{"compound": "the reaction Ru(CH2CHCHCH)* → Ru* + CH2CHCHCH* on Ru(10-11)", "method": "RPBE//rev-vdW-DF2", "remark": "the barrier may be too low, as DFT didn't follow the whole path", "activation barrier from the adsorbed reactant [eV]": 0.94}
{"compound": "reaction HCl* → Cl* + H* on Al/Sc-terminated Al3Sc(111) precovered with 8.6 Cl per nm²", "system": "periodic surface cell of 1.16 square nanometres", "method": "RPBE//rev-vdW-DF2", "remark": "the reactant is unbound in this method, so this means little", "activation barrier from the adsorbed reactant [eV]": 0.67}
{"compound": "breakdown of CCN already adsorbed on rhodium (111) into CN* and adsorbed C", "method": "rev-vdW-DF2", "remark": "this method missed its lab check", "activation barrier from the adsorbed reactant [eV]": 1.20}
{"compound": "the reaction cyclo[CH(SiCl3)CHCHCHCH]* → cyclo[CH(SiCl2)CHCHCHCH]* + Cl* on Si-terminated CoSi2(111)", "method": "RPBE//rev-vdW-DF2", "remark": "the reactant is unbound in this method, so this means little", "activation barrier from the adsorbed reactant [eV]": 1.29}
{"compound": "elementary step Ni(CH₃CH(CH₃)NC(CH₂)NCH(CH₃)CH₃)(ads) → Ni(ads) + CH₃CH(CH₃)NC(CH₂)NCH(CH₃)CH₃(ads) on the mixed Ni/Si-terminated NiSi(111) surface", "method": "rev-vdW-DF2", "remark": "this method missed its lab check", "activation barrier from the adsorbed reactant [eV]": 0.71}
{"compound": "reaction AlH3(N(CH3)3)* → AlH3* + N(CH3)3* on Al/Ni-terminated NiAl(110) precovered with 6.4 Cl per nm²", "system": "periodic surface cell of 0.94 square nanometres", "method": "rev-vdW-DF2", "remark": "this method missed its lab check on clean surfaces' barriers; the layer rearranges into a higher form than its reference, and a lower one may exist; the search may have missed a lower arrangement of the layer; only an estimate, as no saddle converged", "activation barrier from the adsorbed reactant [eV]": 1.51}
{"compound": "surface reaction CNH₂_ads → CNH_ads + H_ads on single-crystal Mo(111)", "method": "optB88-vdW//rev-vdW-DF2", "remark": "the same calculation in rev-vdW-DF2 missed its lab check", "activation barrier from the adsorbed reactant [eV]": 0.93}
{"compound": "MoCl₅* → MoCl₄* + Cl* on Mo-precovered, Si-terminated tetragonal MoSi₂(112) (19.4 Mo/nm²)", "system": "periodic surface cell of 1.24 square nanometres", "method": "RPBE//rev-vdW-DF2", "remark": "the surface itself rearranges; the layer rearranges into a lower form than its reference; an adsorbed state may be short-lived; it may split as it lands; the saddle has no imaginary mode on a rigid slab; further bonds break past the saddle", "activation barrier from the adsorbed reactant [eV]": 0.24}
{"compound": "elementary step SiH₂OC(CH₃)(CHC(CH₃)(O))* → acac* + SiH₂* over the Co/Si-terminated CoSi(100) slab", "system": "acac: acetylacetonate", "method": "optB88-vdW//rev-vdW-DF2", "remark": "the same calculation in rev-vdW-DF2 missed its lab check; further bonds break past the saddle", "activation barrier from the adsorbed reactant [eV]": 1.20}
{"compound": "O₂(a) → 2 O(a) over W(110)", "method": "RPBE//rev-vdW-DF2", "remark": "it probably has a faster way to split; the saddle is mainly another motion than the bond's breaking", "activation barrier from the adsorbed reactant [eV]": 0.18, "energy of the transition state relative to the gas-phase reactant [eV]": -0.99}
{"compound": "cleavage of hydrogen from surface-bound Ti(CH₃)₂, with Ti(CH₂)(CH₃) and H both staying adsorbed, on C54-TiSi₂(111) terminated by silicon", "method": "optB88-vdW//rev-vdW-DF2", "remark": "the same calculation in rev-vdW-DF2 missed its lab check", "activation barrier from the adsorbed reactant [eV]": 1.05}
{"compound": "TiCl₂* → TiCl* + Cl* on Si-terminated TiSi(210) (b < c < a)", "method": "RPBE//rev-vdW-DF2", "activation barrier from the adsorbed reactant [eV]": 1.04}
{"compound": "reaction CHNH* → CNH* + H* on Si-terminated ZrSi2(021) (axes c < a < b)", "method": "optB88-vdW//rev-vdW-DF2", "remark": "the same calculation in rev-vdW-DF2 missed its lab check", "activation barrier from the adsorbed reactant [eV]": 1.06}
{"compound": "surface reaction IrF₆_ads → IrF₅_ads + F_ads on Ir(111) with 5.8 × 10¹⁴ cm⁻² of preadsorbed F", "system": "periodic surface cell of 1.03 square nanometres", "method": "RPBE//rev-vdW-DF2", "activation barrier from the adsorbed reactant [eV]": 0.46, "energy of the transition state relative to the gas-phase reactant [eV]": -0.31, "energy of the transition state less that on the clean surface, both relative to the gas [eV]": 0.43}
{"compound": "dissociation of adsorbed TaNF₃ into adsorbed TaF₃ and adsorbed N on the N-terminated (101̄1) surface of ε-TaN", "method": "rev-vdW-DF2", "remark": "this method missed its lab check", "activation barrier from the adsorbed reactant [eV]": 3.95}
{"compound": "*Mo(NH₃)(CO)₄ → *Mo(NH₃)(CO)₃ + *CO on β-Mo₂N(001) (Mo/N-terminated)", "method": "rev-vdW-DF2", "remark": "this method missed its lab check; only an estimate, as no saddle converged", "activation barrier from the adsorbed reactant [eV]": 0.33}
{"compound": "decomposition of chemisorbed or physisorbed AlH₂Cl to surface-bound AlHCl and H on Al/Ir-terminated IrAl(110)", "method": "r2SCAN+rVV10//rev-vdW-DF2", "remark": "the same calculation in rev-vdW-DF2 missed its lab check; a bond is so stretched that an adsorbate may be little more than its pieces", "activation barrier from the adsorbed reactant [eV]": 0.13}
{"compound": "CH₃CHNCH₃* ⟶ CH₃CNCH₃* + H* at the Si-terminated (011) facet of IrSi (lattice constants b < a < c)", "method": "rev-vdW-DF2", "remark": "this method missed its lab check", "activation barrier from the adsorbed reactant [eV]": 0.37, "energy of the transition state relative to the gas-phase reactant [eV]": -1.33}
{"compound": "the reaction CH2C(N)CH2O* → CH2C(CH2)N* + O* on Cu(111)", "method": "optB88-vdW//rev-vdW-DF2", "remark": "the same calculation in rev-vdW-DF2 missed its lab check", "activation barrier from the adsorbed reactant [eV]": 1.13}
{"compound": "elementary step CH₃CHCH₃* → CH₃CHCH₂* + H* on the Al-terminated (110) surface of γ-TiAl", "method": "r2SCAN+rVV10//rev-vdW-DF2", "remark": "the same calculation in rev-vdW-DF2 missed its lab check; the slab's lower magnetic state isn't used", "activation barrier from the adsorbed reactant [eV]": 0.97}
{"compound": "reaction Ru(chd)* → Ru(cyclo[CH2CHCHCHCHCH])* + H* on Ru/Si-terminated CsCl-type RuSi(110)", "system": "chd: 1,3-cyclohexadiene", "method": "rev-vdW-DF2", "remark": "this method missed its lab check; the barrier may be too low, as DFT didn't follow the whole path", "activation barrier from the adsorbed reactant [eV]": 0.43}
{"compound": "SiClN(CH₃)₂* decomposition to N(CH₃)₂* + SiCl* on an Si-terminated PtSi(011) slab with axes labelled so that b < a < c", "method": "r2SCAN+rVV10//rev-vdW-DF2", "remark": "the same calculation in rev-vdW-DF2 missed its lab check", "activation barrier from the adsorbed reactant [eV]": 0.72}
{"compound": "the reaction Al(Me-amd)(CH3)* → Al(Me-amd)* + CH3* on Co(0001)", "system": "Me-amd: N,N'-dimethylacetamidinate", "method": "RPBE//rev-vdW-DF2", "activation barrier from the adsorbed reactant [eV]": 2.33}
{"compound": "the reaction H2* → 2 H* on Al-terminated θ-CuAl2(001) precovered with 8.2 CH3 per nm²", "system": "1.46 nm² cell", "method": "optB88-vdW//rev-vdW-DF2", "remark": "the same calculation in rev-vdW-DF2 missed its lab check on clean surfaces' barriers; the surface itself rearranges", "activation barrier from the adsorbed reactant [eV]": 1.00, "reverse activation barrier from the separately adsorbed products [eV]": 1.37, "energy of the transition state relative to the gas-phase reactant [eV]": 0.92, "energy of the transition state less that on the clean surface, both relative to the gas [eV]": 0.31}